First-principles data

Calculations on monoclinic NbTaGd2O8 in P2 with HSE06 yield a theoretical band gap of 5.1 eV.
Calculations on rhombohedral GaCuSi2O6 in R3 (biaxially strained by +1% in the (0001) plane) with HSE06 yield a theoretical band gap of 2.3 eV.
Calculations on orthorhombic TiCu2BaS4 in I222 (under 1.5 GPa) with evGW@r2SCAN yield a theoretical minimum direct band gap of 2.148 eV.
Calculations on monoclinic Nb2Ti4W2Ta in C2/m with r2SCAN yield a theoretical band gap of 0.0 eV.
With evGW@r2SCAN, we obtain for rhombohedral Ag3Na3As2 in R-3m (lattice parameters set to Na3Ag3Sb2 values) a theoretical minimum direct band gap of 1.058 eV and a median optical excitation energy of 2.806 eV.
With r2SCAN, we obtain for trigonal Ti3Si5C8 in P3m1 (lattice parameters set to Zr3Si5C8 values) a conduction-band effective mass of 1.28 m_e.
Calculations on orthorhombic NiBaO2 in Cmcm (biaxially strained by +2.4% in the (100) plane) with MACE-MPA-0 (machine-learned potential) yield an elastic strain energy of 9.379 meV/atom and a half-trace of the in-plane stress tensor (compression negative) of 3.511 GPa.
With PET-OMat-S (machine-learned potential), we obtain for monoclinic TiSc2C2 in C2/m a Hill-averaged shear modulus GH of 78.41 GPa, a Young's modulus (Voigt–Reuss–Hill average) of 192.7 GPa, a VRH Poisson's ratio of 0.229, a polycrystalline longitudinal sound velocity of 7.785 km/s, a transverse elastic wave velocity in the polycrystal of 4.617 km/s and a θD^el of 622.7 K.
With HSE03, we obtain for SrYMg4Pt2 in Amm2 (-1% uniaxial strain along [100]) a theoretical band gap of 0.0 eV.
Calculations on Zn3Mg3Se2Te4 in Cm with PBEsol yield a conduction-band effective mass of 0.13 m_e.
With evGW0@r2SCAN, we obtain for orthorhombic Al3InPAs3 in Pmm2 a theoretical minimum direct band gap of 2.100 eV.
Calculations on orthorhombic ZnIr3La4 in Pmm2 (+1.5% uniaxial strain parallel to [100]) with r2SCAN yield a DOS near EF (about ±0.2 eV) of 0.640 states/eV per atom, an elastic strain energy of 1.057 meV/atom and a tension-positive uniaxial stress of 0.902 GPa.